| Compound | System | Method | Remark | Result |
|---|---|---|---|---|
| pristine Mo(110) | C atom (in C8H10O2Ru; bonded to 3 C and Ru; one of 2 alike) of the adsorbed product of the step Ru(dmbd)(CO)3 → Ru(dmbd)(CO)2* + CO* (dmbd = 2,3-dimethylbutadiene), coverage 0.89 per nm² | r2SCAN+rVV10 | the product may have lower forms | d_min(C–C) 1.43 Å; longest C–C bond 1.50 Å; d_C-Ru 2.20 Å; z coordinate relative to the highest non-hydrogen atom of the slab without adsorbate 4.1 Å |
| gaseous tris(ethylcyclopentadienyl)yttrium (Y(EtCp)3) | C atom (bonded to 3 C and Y; one of 3 alike), isolated molecule | r2SCAN+rVV10 | - | d_min(C–C) 1.41 Å; longest C–C bond 1.50 Å; d_C-Y 2.71 Å |
| SiO2 (amorphous, Si-CH3 coverage 4.1 nm⁻²) | C atom (in C11H20O2; bonded to 2 C and O) of reacted 2,2,6,6-tetramethyl-3,5-heptanedione (enol) (turned into C12H23O2 (with CH3 from the slab, on Si)), coverage 0.34 per nm² | r2SCAN+rVV10 | one small patch, and a learned potential made the glass; other products may be lower | d_min(C–C) 1.34 Å; longest C–C bond 1.51 Å; d_C-O 1.36 Å; z coordinate relative to the highest non-hydrogen atom of the slab without adsorbate -0.1 Å |
| gaseous (tert-butyl)tris(dimethylamido)tin (Sn(tBu)(NMe2)3) | C atom (bonded to 3 C and Sn), isolated molecule | r2SCAN+rVV10 | - | d_min(C–C) 1.52 Å; longest C–C bond 1.53 Å; d_C-Sn 2.19 Å |
| a-Al2O3 (7.2 OH/nm²) | C atom (bonded to 3 C) of intact adsorbed benzaldehyde, coverage 0.90 per nm² | r2SCAN+rVV10 | one small patch, and a learned potential made the glass; the surface is metastable, as it has a lower form | d_min(C–C) 1.40 Å; longest C–C bond 1.44 Å; z coordinate relative to the highest non-hydrogen atom of the slab without adsorbate 0.7 Å |
| distorted cubic TaN(100) without adsorbates | C atom (bonded to 2 C and O, and to Ta of the surface) of intact adsorbed hexafluoroacetylacetone (enol), coverage 0.65 per nm² | r2SCAN+rVV10 | the thin slab distorts; the surface is metastable, as it has a lower form | d_min(C–C) 1.48 Å; longest C–C bond 1.51 Å; d_C-O 1.49 Å; distance from adsorbate C to the bonded surface Ta atom 2.34 Å; z coordinate relative to the highest non-hydrogen atom of the slab without adsorbate 1.5 Å |
| pristine W(110) | C atom (bonded to 2 C and S, and to W of the surface) of intact adsorbed PhSH, coverage 0.88 per nm² | r2SCAN+rVV10 | at best metastable, as a reacted form is lower | d_min(C–C) 1.45 Å; longest C–C bond 1.46 Å; d_C-S 1.78 Å; distance from adsorbate C to the bonded surface W atom 2.20 Å; z coordinate relative to the highest non-hydrogen atom of the slab without adsorbate 2.2 Å |
| pristine Pt(111) | C atom (in C9H9O3Ru; bonded to 3 C and Ru; one of 2 alike) of the adsorbed product of the step Ru(dmbd)(CO)3 → C9H9O3Ru* + H* (Ru(dmbd)(CO)3 dissociates at a C-H bond of one of the diene's methyls; dmbd = 2,3-dimethylbutadiene), coverage 0.94 per nm² | r2SCAN+rVV10 | the program warned about the relaxation's electronic state; the product may have lower forms | d_min(C–C) 1.43 Å; longest C–C bond 1.49 Å; d_C-Ru 2.34 Å; z coordinate relative to the highest non-hydrogen atom of the slab without adsorbate 3.4 Å |
| hydroxylated m-HfO2(-111) slab with 2.3 singly coordinated and 2.3 bridge-bonded OH groups per nm² of surface | C atom (in C13H17HfO; bonded to 3 C and Hf; one of 2 alike) of the adsorbed product of the step O-H* + Hf(MeCp)2Me(OMe) → O-Hf(MeCp)2(OMe)* + CH4, coverage 0.76 per nm² | r2SCAN+rVV10 | the product may have lower forms | d_min(C–C) 1.41 Å; longest C–C bond 1.49 Å; d_C-Hf 2.63 Å; z coordinate relative to the highest non-hydrogen atom of the slab without adsorbate 2.5 Å |
| clean (010)-oriented NiSi surface (Pnma convention, b shorter than a and c) | C atom (in C4F5; bonded to 2 C, and to Ni of the surface) of reacted hexafluorobutadiene (split into C4F5 (on Ni and Si) and F (on Si)), coverage 0.89 per nm² | r2SCAN+rVV10 | the thin slab distorts; the surface is metastable, as it has a lower form; other products may be lower | d_min(C–C) 1.34 Å; longest C–C bond 1.50 Å; distance from adsorbate C to the bonded surface Ni atom 1.97 Å; z coordinate relative to the highest non-hydrogen atom of the slab without adsorbate 1.6 Å |
| bare Cu(111) | C atom (bonded to 4 C) of intact adsorbed tBuCOOH, coverage 1.14 per nm² | r2SCAN+rVV10 | - | d_min(C–C) 1.51 Å; longest C–C bond 1.54 Å; z coordinate relative to the highest non-hydrogen atom of the slab without adsorbate 4.1 Å |